Compound  Case  Theory  Remark  Log10 of the uptake rate on Ru(0001) over that on SiO2 (250 °C)
pair of bare Ru(0001) and, as its reference, amorphous SiO2 with 4.1 OH/nm²  initial uptake of bis(cyclopentadienyl)ruthenium after the inhibitor butylphosphonic acid (100 Pa; a layer with a one-molecule gap in each cell wherever it stays), at 10 Pa precursor  transition-state theory on optB88-vdW//r²SCAN+rVV10 (no better than guessing on published processes)  r2SCAN+rVV10 missed its lab check on sticking probabilities; first steps on ideal surfaces, not a film's selectivity; one patch of a glass that a learned potential made; the slab has a lower form; this approach missed its lab check on selectivity; uptake on Ru(0001) is rough  -3.6